CuGa3Os4La2C2 (#107)
functional: DFT (PBEsol)
remark: doubtful: the cell and its end members may not have kept one structure
energy relative to the composition-weighted average of LaOs2Ga2C and LaOs2Cu2C in their P4/mmm forms: -53.50 meV atom⁻¹